Computed values

| Formula | System | Theory | Remark | Core-level Ru 3d5/2 binding-energy shift (relative to the substrate's own line) [eV] |
|---|---|---|---|---|
| pristine RuAl(110) | surface Ru atom (bonded to 6 Al and 4 Ru, and to C and Ga of the adsorbate; 0.2 Å above the adsorbate-free surface's top heavy atom) beside intact adsorbed GaEt3, adsorbed at a surface density of 1.00 × 10¹⁴ per cm² | PBEsol ΔSCF on r2SCAN+rVV10 geometries | its lab check passed, but had no case like this; partly dissociated, with a bond stretched by over 18%; at best metastable, as a reacted form is lower | 0.24 |